DFT results

When CoPtNi2Cu4 in I4mm, #107 is calculated with HISS (remark: doubtful), the volume is 12.6 Å³ per atom. When Ga3AlTeSe3 in P3m1, #156 (+1% isotropic strain within the (0001) plane) is calculated with LDA, the theoretical band gap is 0.29 eV. We ran HSE06 on TlVF8 in Amm2, #38 (+2% [001] uniaxial strain) and found that its volume is 13.7 Å³ per atom. We ran PBEsol on La3YLu2O9 in P3m1, #156 and found that its volume is 14.4 Å³ per atom. We ran r2SCAN on CsKTeF6 in P312, #149 (under +3.6% shear between [0001] and [11-20]) and found that its onset of strong absorption (10 per μm) is 4.652 eV, its reflectance at 589 nm is 4.675 %, its refractive index at 589 nm is 1.552, its extinction coefficient at 589 nm is 0.000, its refractive index at 193 nm is 1.346 and its extinction coefficient at 193 nm is 0.001. When Nb2MoAl7Co in Cm, #8 is calculated with HISS, the theoretical band gap is 0.00 eV. We ran PBEsol+DMFT on MnRh2Se4 in C2/m and found that its largest lasting moment of a d shell in the paramagnet is 4.249 μB and its largest instantaneous moment of a d shell is 4.316 μB. We ran PBEsol on Ag2CdSnSe4 in Ama2, #40 (remark: doubtful: it relaxed to a cell whose proportions differ from the given one's by over 8%) and found that its volume is 27.3 Å³ per atom.